First-principles data

Ti2RhIrAs2 (space group #6), point defect V_As, Wyckoff 1b, (x, y, z) = (0.12, 0.5, 0.88) by hybrid DFT (HSE06) (remark: further charges may be stable) -> (2-/3-) thermodynamic transition level above the valence band edge 1.37 eV, (2-/3-) thermodynamic transition level below the conduction band edge 0.36 eV
monoclinic HfO2 (space group P21/c), vacancy of O next to interstitial H by DFT (r2SCAN) (remark: the atom fills the vacancy) -> (3+/+) thermodynamic transition level above the valence band edge 1.45 eV, (+/-) thermodynamic transition level above the valence band edge 4.36 eV
Ge2As2Se5 (space group #164), point defect V_As by r2SCAN+rVV10 with HSE06 band edges (remark: By its imaginary polar vibration the perfect crystal would distort at 0 K, and these numbers are for the undistorted form; Its formation energy is below zero at every Fermi level, so either the crystal takes up this defect in bulk, or a competing phase that would limit it isn't listed) -> (0/-) thermodynamic transition level above the valence band edge 0.00 eV, (0/-) thermodynamic transition level below the conduction band edge 0.74 eV, (-/2-) thermodynamic transition level above the valence band edge 0.00 eV, (-/2-) thermodynamic transition level below the conduction band edge 0.74 eV, (2-/3-) thermodynamic transition level above the valence band edge 0.01 eV, (2-/3-) thermodynamic transition level below the conduction band edge 0.73 eV
InGaAlSb3 (space group #44), point defect C_Sb, Wyckoff 2b, (x, y, z) = (0, 0.5, 0.59) by hybrid DFT (HSE06) -> (0/-) thermodynamic transition level above the valence band edge 0.02 eV, (0/-) thermodynamic transition level below the conduction band edge 0.93 eV
Cu2O (space group #224), Cl_O–Na_Cu pair by DFT (r2SCAN) (remark: Cl_O–Na_Cu(-1) has rearranged away from the named sites) -> (+/-) thermodynamic transition level above the valence band edge 0.22 eV
SrCa2Te3 (space group #71), point defect I_Te, 4j site at (0.5, 0, 0.17) by r2SCAN+rVV10 with HSE06 band edges (remark: further charges may be stable) -> (+/0) thermodynamic transition level above the valence band edge 2.29 eV, (+/0) thermodynamic transition level below the conduction band edge 0.04 eV
cubic InP (space group #216), N_P–P_In pair by hybrid DFT (HSE06) -> (2+/0) thermodynamic transition level above the valence band edge 0.63 eV, (2+/0) thermodynamic transition level below the conduction band edge 0.72 eV
strontianite (SrCO3) (space group Pnma), Li on Sr's site by hybrid DFT (HSE06) (remark: further charges may be stable) -> (0/-) thermodynamic transition level above the valence band edge 0.78 eV, (0/-) thermodynamic transition level below the conduction band edge 5.67 eV